[r2SCAN+D3(BJ)] GaBNAs (space group P-6m2), -1% biaxial strain in the (0001) plane: lattice parameter a = 3.243 Å, lattice parameter c = 6.923 Å, mass density = 4.463 g cm⁻³, mean distance to the closest neighbouring atom = 1.872 Å, shortest B nearest-neighbour distance = 1.872 Å, maximum first-shell bond length around boron = 1.872 Å
[r²SCAN] TaNiCu (space group P-6m2, no. 187): lattice parameter a = 4.155 Å, lattice parameter c = 2.630 Å, mass density = 12.80 g cm⁻³, mean distance to the closest neighbouring atom = 2.476 Å